WC predicts that the Ti-Co-Al compound Ti3Co5Al2 (P4/mmm) (ε_biax = +1.2% in the (001) plane) has a near-Fermi-level density of states (DOS, window half-width ≈ 0.2 eV) of 0.762 states/eV per atom, a spin polarisation in the vicinity of the Fermi level of 18.77 % and a largest atomic spin magnetic moment of 0.876 Bohr magnetons.
BEEF-vdW gives the barium tin copper selenide BaSnCuSe3 (P21/m) a theoretical VBM–CBM gap of 0.00 eV.
HSE06 gives the Mg-Pd-Ag compound Mg4PdAg2 (R-3m) a C33 of 96.18 GPa, a C44 of 28.96 GPa, an isotropic Poisson ratio (VRH) of 0.294, a polycrystalline longitudinal elastic wave velocity vl of 4.328 km s⁻¹, a polycrystalline transverse sound velocity of 2.339 km s⁻¹ and a θD from the mean sound velocity of 289.1 K.
SG4 gives the magnesium tantalum sulfide MgTa2S4 (Imm2) (pressure: 4 GPa) a shear modulus (VRH average) of 38.50 GPa, an E_VRH of 104.1 GPa, an isotropic Poisson ratio (VRH) of 0.352, a polycrystalline longitudinal elastic wave velocity vl of 4.868 km s⁻¹, a polycrystalline transverse sound velocity of 2.328 km s⁻¹ and a θD from the mean sound velocity of 302.1 K.